tetragonal AlPd2Cu [P4/mmm, no. 123] / PET-MAD-S 1.6 (machine-learned potential) / shear modulus (Hill average) 61.06 GPa / Young's modulus (Hill average) 160.7 GPa / elastic constant C11 221.9 GPa / elastic constant C12 95.99 GPa / elastic constant C13 126.7 GPa / elastic constant C33 169.2 GPa
hexagonal NbW2AlC2 [P6_3/mmc, no. 194] / SevenNet-l3i5 (machine-learned potential) (remark: without LO-TO splitting) / highest zone-center phonon frequency 567 cm⁻¹
monoclinic CsTaI6 [C2/m, no. 12] / r²SCAN / volume 49.0 Å³ per atom
cubic Cs2NbI6 [Fm-3m, no. 225], biaxial ε_∥ = +2.4%, (110) plane / GGA-PBEsol / energy relative to the unstrained cell 3.259 meV/atom / mean in-plane stress, positive in tension 0.506 GPa
triclinic C16H12N8Se2 [P-1, no. 2], P = 4.5 GPa / DFT-LDA / hole mass (harmonic mean over directions) 2.293 m_e
MnFeRhGe [F-43m], -1.6% biaxial strain in the (111) plane / HSE (remark: doubtful: the cells may be in different spin or electronic states, so their differences needn't come from the stated change) / density of states within about 0.2 eV of the Fermi level 0.250 states/eV per atom / spin polarisation near the Fermi level 36.23 % / largest spin moment on one atom 3.775 μB
cubic Li4HF3 [Pm-3m, no. 221], -1.5% strain applied along the [111] axis / HSE06+BSE / binding energy of the lowest direct exciton 1.672 eV / energy of the lowest bright exciton 7.023 eV / refractive index at 589 nm with excitons 1.597
orthorhombic AgCoNi2 [Imm2, no. 44] / PET-OMat-S (machine-learned potential) / formation energy 0.29 eV per atom